Calculated properties

Formula & Space group & System & Theory & Remark & Result \\
\hline
Rh3Ti & P63/mmc, No. 194 & (0001) facet, 10.8 Å film & rev-vdW-DF2 & - & DOS within ~0.2 eV of EF 0.944 states/eV per atom \\
PdCo6 & R-3m, No. 166 & (11-20) facet, 6.3 Å film & r2SCAN & - & DOS within ~0.2 eV of EF 0.840 states/eV per atom; spin polarisation in the vicinity of the Fermi level -67.74 %; largest local spin magnetic moment μ_spin 2.136 Bohr magnetons \\
AlLa2Si & Pmc21, No. 26 & - & rev-vdW-DF2 & - & DOS within ~0.2 eV of EF 1.026 states/eV per atom \\
VNb3Te8 & R-3m, No. 166 & two-dimensional structure, 3 layers & HSE06+D3(BJ) & not the ground state & DOS within ~0.2 eV of EF 0.221 states/eV per atom; spin polarisation in the vicinity of the Fermi level -4.33 %; largest local spin magnetic moment μ_spin 2.413 Bohr magnetons \\